Calculated properties

Si_Cu defect 4.1 Å below the Cu(111) surface by rev-vdW-DF2 → height of Si relative to the top atomic plane of the clean surface -4.16 Å, off-site displacement of Si 0.01 Å, Si–Cu nearest-neighbour distance 2.54 Å, q_Bader(Si) 0.14 e, largest shift in a host atom's position 0.03 Å